Calculated properties

Within r²SCAN+rVV10, hexafluorobutadiene adsorbed on Ge(100)-(2×1), with one OH and one H on each dimer, and every OH on the same side of the row (undissociated, 0.78 molecules/nm²) (remark: at best metastable, as a reacted form is lower in r2SCAN+rVV10) is found to have a minimum non-bonding separation of adsorbate C from surface O of 2.74 Å and a largest C-F bond length change upon adsorption of 0.017 Å.